| crystal | case | functional | remark | Eb relative to 2 isolated H atoms (Eb > 0 if bound), EF at the valence band maximum of GaN [eV] |
|---|---|---|---|---|
| V_O carrying 2 extra H atoms near the Al₂O₃/GaN(0001) heterointerface | 4.8 Å into amorphous Al₂O₃ from interface 1 (Ga face, (0001), of GaN) | r2SCAN meta-GGA | one site in one model; a lower state of another sort isn't counted; a lower structure may be missing; the passivant doesn't stay bonded at the defect; a nearby site is lower; not checked against measurements | 6.32 |